| crystal | symmetry | case | functional | remark | result |
|---|---|---|---|---|---|
| an O vacancy holding one H in amorphous In-Ga-Zn oxide (In:Ga:Zn = 2:3:1) | - | mean over 7 sites with 1 In + 2 Ga around the site, Fermi level at the conduction band minimum, against ½O2 and ½H2 | HSE06 hybrid DFT | a learned potential made the glass; not checked against measurements | defect formation energy E^f[X^q] for q = +1 3.31 eV |
| elementary step AlH(CH3)I* + * → AlHI* + CH3* on Al-terminated Al3Ta(110) | - | - | r2SCAN+rVV10//rev-vdW-DF2 | the same calculation in rev-vdW-DF2 missed its lab check; the saddle has no imaginary mode on a rigid slab | energy barrier for the surface reaction from the adsorbed initial state 0.86 eV; transition-state energy relative to the gas-phase reactant -1.47 eV |
| Mo5Si3 (pentamolybdenum trisilicide) | I4/mcm, no. 140 | stoichiometric composition | RPBE + transition-state theory with r2SCAN vibrations | the same calculation in r2SCAN missed its lab check on diffusion in compounds; a lower path may exist | local Arrhenius slope −kB ∂ln D/∂(1/T) at 300 °C for net-transport, non-tracer D of Mo within the basal plane 5.16 eV; log10 D of Mo (D in cm²/s, net transport, not tracer) at 100 °C, perpendicular to the c axis -69.1; log10 D of Mo (D in cm²/s, net transport, not tracer) at 300 °C, perpendicular to the c axis -44.9; log10 D of Mo (D in cm²/s, net transport, not tracer) at 400 °C, perpendicular to the c axis -38.1 |
| Ni2Si (dinickel silicide) | Pnma, no. 62 | substitutional Ni on the Si sublattice paired with a single Si vacancy | PBEsol + transition-state theory with r2SCAN vibrations | the same calculation in r2SCAN missed its lab check on diffusion in compounds; a lower path may exist | lg D of the migrating defect in the [001] direction (c axis), D in cm² s⁻¹, 300 °C -22.3 |
| amorphous HfO2 with 6.7 OH per nm² | - | reaction O-H* + Ru(EtCp)2 → O-Ru(EtCp)* + EtCpH (Ru(EtCp)2 = bis(ethylcyclopentadienyl)ruthenium) at a full inhibitor layer of acetic acid (bound by AcOH + OH* → C2H3O2* + H2O; 6.7 per nm²), less one molecule per cell,, 1.19 nm² cell | HSE06-D3(BJ)//r2SCAN+rVV10 | not checked against measurements; a surface atom is drawn up, over an unknown barrier; an unconfirmed saddle; one patch of a glass that a learned potential made | apparent activation energy relative to the separated reactants 2.21 eV; ΔE‡ (from the adsorbed state) 2.91 eV; ETS(inhibited) − ETS(uninhibited), each at its best site 1.48 eV |
| H-terminated Si(110) (one H per top-layer Si atom) | - | reaction SiH4 → SiH3* + H* (opening one of the surface's Si-Si bonds), surface cell area 1.25 nm², p = 10 Pa | transition-state theory on rev-vdW-DF2//r2SCAN+rVV10 | this method missed its lab check on sticking probabilities; with estimated vibrations | log k (base 10, k in s⁻¹) for the surface reaction from the adsorbed state at 250 °C -12.1 |
| S in place of one Rh atom 2.2 Å below the stepped Rh(211) surface | - | S relaxes off the site | RPBE on rescaled rev-vdW-DF2 geometries | the same calculation in rev-vdW-DF2 missed its lab check on pure metals; metastable, as the impurity lies over 1 eV lower away from the site | S-for-Rh substitutional energy with μ(S) = E(H2S, gas) − E(H2, gas) and μ(Rh) = E(solid Rh) per atom 0.89 eV |
| reaction 3 Ir(CH2CHCH2)(CO)3(g) + SiHCl3(g) + 5/2 H2(g) → Ir3Si(s) + 3 CH3CHCH2(g) + 9 CO(g) + 3 HCl(g) | - | - | ωB97M(2) with measured sublimation enthalpies and rev-vdW-DF2's formation energy of the solid | the same calculation in ωB97M-V missed its lab check | 298 K reaction enthalpy 4.95 eV |
| one added water molecule (whole or as two hydroxyls) in amorphous In-Ga oxide (In:Ga = 1:1) | - | at a site beside a void where it rests at charge 0 as two hydroxyls, with O bonded to In at 2.13 Å, In at 2.21 Å, and O bonded to In at 2.13 Å, In at 2.14 Å | HISS | a learned potential made the glass; not checked against measurements, and a related check on crystals missed; one site in one model | energy of two hydroxyls relative to the intact molecule -0.64 eV |
| 4H-silicon carbide | - | gallium dopant on a silicon site (Ga_Si), energetically preferred configuration in each charge state | HSE06 hybrid DFT | not checked against measurements | relaxation volume in charge state -1 with the Fermi level at the valence band maximum 4.6 Å^3; defect relaxation volume in charge state -1 at EF = E_CBM 4.2 Å^3; biaxial strain coefficient of the formation energy ((001) plane, tensile strain positive) in charge state -1, Fermi energy at the valence-band maximum -88 meV/%; formation energy change per unit tensile strain under [100] uniaxial stress, q = -1, EF at the valence band maximum -35 meV/% |
| wurtzite GaN with In on 41.7% of the cation sites | - | stress-free, one quasi-random Ga28In20N48 cell, single domain | DFT-LDA | not checked against measurements | elastic constant C11 293 GPa; elastic constant C12 127 GPa; elastic constant C13 101 GPa; elastic constant C33 321 GPa; elastic constant C44 72 GPa |
| β-gallium oxide | - | palladium dopant on a gallium site (Pd_Ga), energetically preferred configuration in each charge state | HSE06 hybrid DFT | the supercell may bias an open shell's anisotropy; not checked against measurements | lowest principal elastic dipole moment at charge 0 (positive sign: defect expands the lattice) 2.9 eV; median of the three elastic dipole tensor eigenvalues for the defect with charge 0 (positive when the crystal tends to expand) 3.8 eV; largest principal value of the elastic dipole tensor in charge state 0 (positive for lattice expansion) 8.8 eV |
| α-quartz silica | - | phosphorus dopant on an oxygen site (P_O) | G0W0 from r2SCAN + r2SCAN relaxation energies | an unsure finite-size correction; a charge may not be stable; the host's gap may be too narrow; not converged with the cell's size; not checked against measurements | ε(2+/+) − Ev 2.81 eV |
| bare W(110) | - | reaction Hf(MeCp)2Me(OMe) → Hf(MeCp)2(OMe)* + Me* (Hf(MeCp)2Me(OMe) = methoxo(methyl)bis(methylcyclopentadienyl)hafnium) at a full inhibitor layer of butylphosphonic acid (bound by BuPO3H2 → PC4H10O3* + ½ H2; 5.4 per nm²), 1.48 nm² cell, gas at 10 Pa | transition-state theory on rev-vdW-DF2//r2SCAN+rVV10 | not checked against measurements; a surface atom is drawn up, over an unknown barrier; from a constrained structure, not a true saddle; its electronic state is in doubt; the inhibitors move aside, over an unknown barrier; with estimated vibrations | log k (base 10, k in s⁻¹) for the surface reaction from the adsorbed state at 250 °C -105.1 |
| He + V system (two neutral atoms in free space) | - | lowest-energy electronic solution found, vs. two non-interacting atoms | scalar-relativistic ωB97M-V | not checked against measurements | interatomic potential at 1.2 Å 4.926 eV; interatomic potential at 1.3 Å 3.089 eV; interatomic potential at 1.4 Å 1.968 eV; interatomic potential at 1.5 Å 1.297 eV; interatomic potential at 1.6 Å 0.881 eV; interatomic potential at 1.8 Å 0.488 eV |
| rutile TiO2 with 4 Sc for Ti and 2 O vacancies in 8 formula units | - | lowest arrangement found, stress-free, space group P1, the ideal rutile cell's axes a ≤ b | DFT (PBEsol) | not checked against measurements; the rutile cell is probably only metastable; undoped rutile TiO2 comes out much too soft; includes local shifts around the defects | mean Ti polar displacement along the a axis 0.259 Å; average polar displacement of Ti along b 0.061 Å; average Ti polar off-centering along c 0.067 Å; ionic polarisation using formal charges 17.2 μC/cm² |
| amorphous Si3N4 with 4.3 NH2 and 4.3 NH per nm² | - | reaction Ru(dmbd)(CO)3 → RuC9H10O3(NH2)* (in which the surface's Si-N bond parts, with what it took from the surface in brackets; Ru(dmbd)(CO)3 = tricarbonyl(2,3-dimethylbutadiene)ruthenium) at a full inhibitor layer of acetylacetone (enol) (bound by Hacac + NH2* → C5H7O2* + NH3; 3.4 per nm²), 1.16 nm² cell, gas at 10 Pa | transition-state theory on HSE06-D3(BJ)//r2SCAN+rVV10 | not checked against measurements; from a constrained structure, not a true saddle; its edge-sharing tetrahedra may be unusually reactive; one patch of a glass that a learned potential made; other bonds change too; the slab has a lower form; with estimated vibrations | log k (base 10, k in s⁻¹) for the surface reaction from the adsorbed state at 250 °C -29.4 |
| SrRh6As4 | P-6m2 | r2SCAN structure | HSE06 hybrid DFT | - | average Fermi velocity 4.46 ×10⁵ m/s |
| rutile TiO2 | - | (100) film strained 50% of the way to the lattice of MoO2, space group Pnnm, the ideal rutile cell's axes, single domain at 0 K and fixed strain | DFT-LDA | the same calculation in r2SCAN+rVV10 missed its lab check; undoped rutile TiO2 comes out much too soft | ΔD/(ε0 ΔE) normal to the film between E = ±1 MV/cm 126; through-thickness polarization induced by a 1 MV/cm field 11.07 μC/cm²; ESD (1 MV/cm, field normal to film) 5.38 J/cm³ |
| amorphous oxide with a metal composition of In:Ga:Zn = 1:2:1 | - | O atom (bonded to 2 In and 1 Ga; 2.99 Å from the defect) at an O vacancy holding one H (charge +1; as H on metal; the missing O was bonded to 2 In and 1 Ga; nearest metals In at 2.0 Å, In at 2.1 Å, Ga at 3.0 Å, In at 3.3 Å and Zn at 3.3 Å) | LAK on r2SCAN geometries | such values missed their lab check; a learned potential made the glass | nuclear quadrupole coupling constant C_Q of ¹⁷O 5.86 MHz |
| 5-atom cobalt cluster on the (111) surface of copper | - | minimum-energy surface-parallel geometry | r2SCAN+rVV10 | - | minimum Co–Co distance within the cluster 2.34 Å; d_min(Cu_surf) 2.41 Å; Σq_Bader over the cluster atoms 0.48 e; cluster net spin magnetic moment from Hirshfeld analysis 10.4 Bohr magnetons; cluster–substrate binding energy excluding the relaxation of the detached cluster (positive = bound) 8.82 eV |
| amorphous oxide with a metal composition of In:Ga:Zn = 2:1:2 | - | In atom (with a share of the trapped electrons; neighbours O at 2.16, 2.24, 2.24, 2.29 and 2.43 Å; nearest metal Zn at 2.66 Å; 2.57 Å from the defect) at interstitial H (charge -1; as a hydroxyl; nearest metals Zn at 2.5 Å, In at 2.6 Å, Ga at 2.6 Å, Zn at 2.6 Å and Zn at 2.7 Å) | LAK on r2SCAN geometries | such values missed their lab check, which had only other elements; a learned potential made the glass; it may ionize in a larger cell; metals trap two of the electrons, and in HSE06 such forms are almost never as stable as charge +1; the sign means little, as η is near 1 | ¹¹⁵In nuclear quadrupole coupling constant (C_Q) -265 MHz; EFG tensor asymmetry 0.87 |
| amorphous-phase InGaZnO4 | - | Zn atom (bonded to 5 O; 3.47 Å from the defect) at interstitial H (charge -1; as a hydroxyl; nearest metals Zn at 2.5 Å, Zn at 2.6 Å, In at 2.6 Å, In at 2.8 Å and Ga at 2.9 Å) | r2SCAN meta-GGA | such values missed their lab check; a learned potential made the glass; metals trap two of the electrons, and in HSE06 such forms are almost never as stable as charge +1; includes a lasting rearrangement of the glass | ⁶⁷Zn quadrupole coupling C_Q (eQV_zz/h) 18.0 MHz; EFG tensor asymmetry 0.67 |
| substitutionally doped 2H-MoS2 (P63/mmc, Ta on Mo, site fraction 12.5%, N_Ta = 2.3×10²¹ cm⁻³) | - | layered crystal in bulk form, neutral dopant superlattice, r2SCAN+rVV10 cell parameters of the undoped host, SOC excluded | LAK on r2SCAN+rVV10 geometries | the same calculation in HSE06 missed its lab check | m_opt (pristine host, rigid-band model, equal hole density) 0.968 m_e; unscreened plasma energy of the undoped host in the rigid-band approximation at the same hole concentration 1.81 eV |